Within r²SCAN, for the best-conducting or the mean polarisation, In<sub>2</sub>GeTe<sub>3</sub> (space group Immm) (remark: above a zero of ε1 at 1.68 eV that is too damped to count) is found to have an energy ħω_pl of the lowest plasma resonance (highest-conductivity or mean polarisation) of 14.53 eV. Ca<sub>3</sub>Pt<sub>2</sub>Ga<sub>2</sub> (space group Pbcm) was studied in r²SCAN, for the best-conducting or the mean polarisation (remark: above a zero of ε1 at 3.75 eV that is too damped to count), where its energy ħω_pl of the lowest plasma resonance (highest-conductivity or mean polarisation) equals 12.12 eV. Within r²SCAN, for the best-conducting or the mean polarisation, Sc4CO3 (space group R-3m) (remark: above a zero of ε1 at 2.47 eV that is too damped to count) is found to have an energy ħω_pl of the lowest plasma resonance (highest-conductivity or mean polarisation) of 13.36 eV. Within r²SCAN, for the best-conducting or the mean polarisation, CaNd<sub>3</sub>Sc<sub>4</sub>Te<sub>8</sub> (space group R3m) (remark: above a zero of ε1 at 0.28 eV that is too damped to count) is found to have an energy ħω_pl of the lowest plasma resonance (highest-conductivity or mean polarisation) of 15.59 eV. Ca5Sm2Rh (space group C2/m) was studied in r²SCAN, for the best-conducting or the mean polarisation, where its energy ħω_pl of the lowest plasma resonance (highest-conductivity or mean polarisation) equals 9.77 eV. Hg<sub>2</sub>TeF<sub>5</sub> (space group C2) (wavelength: 633, thickness: 10) was studied in r²SCAN, for the best-conducting or the mean polarisation, where its energy ħω_pl of the lowest plasma resonance (highest-conductivity or mean polarisation) equals 1.99 eV and its interband onset energy (interband ε₂ = 1, best-conducting or average polarisation) equals 3.52 eV. Within r²SCAN, for the best-conducting or the mean polarisation, MgScTi<sub>6</sub>N<sub>8</sub> (space group Fm-3m) (remark: above a zero of ε1 at 2.04 eV that is too damped to count) is found to have an energy ħω_pl of the lowest plasma resonance (highest-conductivity or mean polarisation) of 12.10 eV. PdIn (space group Pm-3m) (wavelength: 633, thickness: 10) was studied in PBEsol, for the best-conducting or the mean polarisation (remark: above a zero of ε1 at 3.54 eV that is too damped to count), where its energy ħω_pl of the lowest plasma resonance (highest-conductivity or mean polarisation) equals 11.20 eV.